Simulation summary

We ran r2SCAN meta-GGA on Nb2WC3 (P-62m) and found that its elastic shear modulus is 152 GPa and its Young's modulus E is 393 GPa.
We ran r2SCAN+U on Sr16Co7PtMo8O48 (P-1) and found that its elastic shear modulus is 57 GPa and its Young's modulus E is 151 GPa.
When manganochromite (manganese(II) chromite) is calculated with r2SCAN+U, the elastic shear modulus is 71 GPa and the Young's modulus E is 189 GPa.
When LaNb3O6 (P6_3/mcm) is calculated with r2SCAN meta-GGA, the elastic shear modulus is 92 GPa and the Young's modulus E is 233 GPa.
We ran r2SCAN meta-GGA on α′-FeCo and found that its elastic shear modulus is 119 GPa and its Young's modulus E is 297 GPa.
We ran r2SCAN meta-GGA on SiC (carborundum) (P6_3) and found that its elastic shear modulus is 189 GPa and its Young's modulus E is 442 GPa. In the lab, SiC (hexagonal (α), P63mc) shows a shear modulus of 168.3 GPa (293 K). In the lab, SiC (phase not stated) shows a Young's modulus of 450 GPa (bulk form).
We ran GGA-PBEsol on Na2Ni3O7 (P-1) and found that its elastic shear modulus is 27 GPa and its Young's modulus E is 72 GPa.
When MoO(PO4) (P4/n) is calculated with r2SCAN meta-GGA, the elastic shear modulus is 47 GPa and the Young's modulus E is 109 GPa.
We ran r2SCAN meta-GGA on Na4Li3Ag2Mg3Te8 (P1) and found that its elastic shear modulus is 10 GPa and its Young's modulus E is 28 GPa.
We ran r2SCAN+rVV10 on Gd2IrTe (P21/m) and found that its elastic shear modulus is 34 GPa and its Young's modulus E is 89 GPa.
When Ti9Pt7N2 (Pm-3m) is calculated with GGA-PBEsol, the elastic shear modulus is 73 GPa and the Young's modulus E is 197 GPa.
When Ti3NbN4 (Cmmm) is calculated with r2SCAN meta-GGA, the elastic shear modulus is 185 GPa and the Young's modulus E is 462 GPa.
When ZnTe (Pa-3) is calculated with r2SCAN+rVV10, the elastic shear modulus is 31 GPa and the Young's modulus E is 77 GPa. In experiments on ZnTe (F-43m), the shear modulus is 23 GPa (polycrystal, 298 K) and the Young's modulus is 61.1 GPa.
We ran r2SCAN meta-GGA on WCo2Ru (Cmcm) and found that its elastic shear modulus is 146 GPa and its Young's modulus E is 367 GPa.
When Pd2GaSn3 (R3m) is calculated with r2SCAN meta-GGA, the elastic shear modulus is 22 GPa and the Young's modulus E is 62 GPa.
When BaSrPt2O6 (Pmmn) is calculated with r2SCAN meta-GGA, the elastic shear modulus is 71 GPa and the Young's modulus E is 184 GPa.
We ran r2SCAN meta-GGA on Hf2O3S (P2_1/c) and found that its elastic shear modulus is 90 GPa and its Young's modulus E is 226 GPa.
We ran r2SCAN meta-GGA on ZrVC2 (P63/mmc) and found that its elastic shear modulus is 151 GPa and its Young's modulus E is 378 GPa.
When CaNiSi (P4/nmm) is calculated with r2SCAN meta-GGA, the elastic shear modulus is 43 GPa and the Young's modulus E is 105 GPa.
We ran r2SCAN meta-GGA on Zr2N2Te (P6_3/mmc) and found that its elastic shear modulus is 66 GPa and its Young's modulus E is 172 GPa.
When BiFe(BO3)2 (R-3) is calculated with r2SCAN+U, the elastic shear modulus is 68 GPa and the Young's modulus E is 178 GPa.
When LiZnSb (lithium zinc antimonide) (F-43m) is calculated with r2SCAN meta-GGA, the elastic shear modulus is 36 GPa and the Young's modulus E is 87 GPa.
When RhTi23O48 (Cm) is calculated with r2SCAN+U, the elastic shear modulus is 66 GPa and the Young's modulus E is 179 GPa.
When 3R-copper indium oxide is calculated with r2SCAN meta-GGA, the elastic shear modulus is 40 GPa and the Young's modulus E is 109 GPa.